Relaxed structures from a DFT study of these cases:
- bulk wurtzite Al0.75Y0.25N; ordered alloy with zigzag chains of the rarer cation, stress-free
- bulk hcp Co; stress-free
- a shorted capacitor of wurtzite Al0.75Y0.25N (0001) between Co(0001) electrodes; 8 cation planes thick, ordered alloy with zigzag chains of the rarer cation, hcp Co strained to fit the film, abrupt single-domain model

They can include metastable forms, forms that only their symmetry keeps from distorting, and reference structures, such as a clean host or a free molecule. Many lattices were held, and may come from another functional. Learned potentials proposed many of the starting structures, and made any amorphous part.

A periodic stack of film and electrode (24 Al, 42 Co, 32 N and 8 Y atoms, net moment 74.9 μB), relaxed in r2SCAN+rVV10 with its third lattice vector free:
106
Lattice="6.4984 0 0 -3.4412 5.7344 0 1.867 -0.4974 32.7449" pbc="T T T"
N 1.548 0.894 0.028
Al 1.442 2.735 0.112
Al 4.748 2.764 0.125
Al -0.3 5.671 0.16
Y 2.773 5.442 0.268
N 1.585 3.149 1.948
N 0.059 5.603 2.005
N 4.792 2.845 2.056
Al -0.05 3.837 2.643
N 2.975 5.653 2.567
Y 1.763 1.053 2.693
Al 4.848 0.952 2.762
Al 3.164 3.782 2.774
N 4.6 1.049 4.592
N 3.121 3.504 4.594
N -0.121 3.777 4.598
N 1.677 0.967 5.027
Al 4.744 2.804 5.239
Al 3.241 -0.055 5.294
Al 1.51 2.826 5.306
Y 2.884 5.592 5.275
N 1.54 3.098 7.142
N 0.057 5.573 7.133
N 4.798 2.839 7.182
N 6.429 -0.082 7.605
Al -0.074 3.815 7.796
Al 4.857 0.938 7.858
Y 1.784 1.025 7.857
Al 3.15 3.785 7.86
N 4.59 1.035 9.697
N 3.109 3.507 9.699
N -0.14 3.778 9.744
N 1.666 0.96 10.169
Al 3.233 -0.062 10.43
Y 6.313 -0.15 10.402
Al 1.501 2.824 10.428
Al 4.727 2.798 10.355
N 3.482 -0.158 12.27
N 4.79 2.835 12.304
N 1.533 3.091 12.267
N 6.414 -0.088 12.71
Al -0.079 3.813 12.917
Al 4.851 0.936 12.984
Y 1.758 1.018 12.993
Al 3.142 3.785 12.98
N 4.598 1.04 14.82
N 3.114 3.512 14.814
N -0.124 3.782 14.872
N 1.635 0.941 15.332
Al 3.234 -0.049 15.548
Al 4.738 2.808 15.46
Y 6.266 -0.177 15.615
Al 1.522 2.817 15.55
N 3.549 -0.117 17.377
N 4.834 2.881 17.408
N 1.617 3.132 17.382
N 6.407 -0.063 17.935
Al -0.017 3.843 18.011
Y 1.787 1.034 18.119
Al 4.866 1.006 18.184
Al 3.208 3.801 18.21
Co 6.117 0.043 20.254
Co 4.085 1.724 20.464
Co -0.076 2.546 20.501
Co 2.194 3.295 20.537
Co 4.552 4.128 20.514
Co 0.296 4.997 20.495
Co 1.851 0.874 20.779
Co 5.56 1.347 22.377
Co 1.735 4.69 22.403
Co 7.413 -0.289 22.504
Co 3.297 0.558 22.534
Co 1.309 2.249 22.547
Co 3.635 3.01 22.475
Co -0.571 3.855 22.461
Co 6.054 0.111 24.531
Co 1.866 0.911 24.518
Co 4.155 1.741 24.508
Co -0.069 2.545 24.52
Co 2.251 3.383 24.521
Co 4.541 4.196 24.534
Co 0.334 4.982 24.516
Co 7.458 -0.224 26.471
Co 3.266 0.594 26.462
Co 5.539 1.432 26.491
Co 1.335 2.229 26.472
Co 3.645 3.04 26.487
Co -0.556 3.88 26.503
Co 1.734 4.696 26.48
Co 6.022 0.136 28.486
Co 1.884 0.931 28.498
Co 2.23 3.378 28.469
Co 4.511 4.235 28.518
Co 0.3 5.046 28.537
Co 4.133 1.722 28.59
Co -0.053 2.542 28.558
Co 7.361 -0.062 30.383
Co 3.691 3.105 30.447
Co -0.613 3.876 30.438
Co 1.72 4.631 30.391
Co 1.422 2.304 30.453
Co 3.231 0.521 30.622
Co 5.519 1.456 30.62
N 4.981 2.914 32.072
N 6.458 0.475 32.187
N 1.701 3.274 32.324
